First-principles data

| Formula | Space group | Theory | Largest shear thickness coupling k2 [%] | Largest clamped film e31f [C/m²] | Largest harvesting figure [GPa] |
|---|---|---|---|---|---|
| ordered BaZr<sub>0.5</sub>Ti<sub>0.5</sub>N<sub>2</sub> | P4mm | r2SCAN meta-GGA | 3.9 | 1.03 | 5.4 |
| Ba4BiAsO | I4mm | r2SCAN+rVV10 and r2SCAN | 0.4 | 0.14 | 0.14 |
| LuCrO4 | I4122 | r2SCAN+U and HSE06 | 0.1 | 0.13 | 0.2 |
| Mg2ZnAs2 | P3m1 | r2SCAN meta-GGA | 9.3 | 0.96 | 3.5 |
| WTe<sub>2</sub> | R3m | r2SCAN+rVV10 and r2SCAN | 2.0 | 0.50 | 1.5 |
| BaCaTi2O6 | Amm2 | r2SCAN meta-GGA | 22.3 | 2.85 | 34.6 |
| NiMnTi2O6 | R3 | r2SCAN+U and HSE06 | 0.5 | 0.38 | 0.74 |
| Ga<sub>5</sub>As<sub>3</sub>S<sub>3</sub> | Pmm2 | r2SCAN meta-GGA | 1.9 | 0.25 | 0.58 |
| chalcopyrite AgAlS<sub>2</sub> | I-42d | r2SCAN meta-GGA | 6.3 | 0.37 | 2.0 |
| Al2CO | P-4m2 | r2SCAN meta-GGA | 1.1 | 0.60 | 3.5 |
| melilite-type Ba<sub>2</sub>CoGe<sub>2</sub>O<sub>7</sub> | - | r2SCAN+U and HSE06 | 0.8 | 0.17 | 0.4 |
| Pb4ZrTi3O12 | I4mm | r2SCAN meta-GGA | 36.5 | 3.90 | 26.3 |
| CuZn2GaTe4 | I-42m | r2SCAN+rVV10 and r2SCAN | 0.1 | 0.07 | 0 |
| MgGa<sub>2</sub>S<sub>4</sub> | I-4 | r2SCAN meta-GGA | 1.9 | 0.27 | 0.98 |
| Se<sub>2</sub>O<sub>2</sub>F<sub>2</sub> | C2 | r2SCAN+rVV10 and r2SCAN | 36.2 | 1.24 | 10.8 |
| FeP<sub>4</sub> | C222<sub>1</sub> | r2SCAN meta-GGA | 0.3 | 0.35 | 0.62 |
| AgAlGeO<sub>4</sub> | I-4 | r2SCAN meta-GGA | 5.5 | 0.43 | 3.0 |
| 3C-SiC | F-43m | r2SCAN meta-GGA | 0.0 | 0.09 | 0.1 |
| Mn<sub>3</sub>TiO<sub>8</sub> | P6<sub>3</sub>mc | r2SCAN+U and HSE06 | 1.1 | 0.25 | 0.34 |
| Ba<sub>2</sub>BiInSe<sub>5</sub> | Cmc2<sub>1</sub> | r2SCAN+rVV10 and r2SCAN | 1.7 | 0.39 | 1.1 |
| Ca2MgSb2 | Cmc21 | r2SCAN+rVV10 and r2SCAN | 19.0 | 1.21 | 7.5 |
| SrGeS<sub>2</sub> | Pm | r2SCAN meta-GGA | 3.3 | 0.51 | 2.5 |
| MnGa<sub>2</sub>Se<sub>4</sub> | I-42m | r2SCAN and PBEsol+U | 0.2 | 0.07 | 0.1 |
| HgZnS2 | Pmn21 | r2SCAN meta-GGA | 4.9 | 0.47 | 1.8 |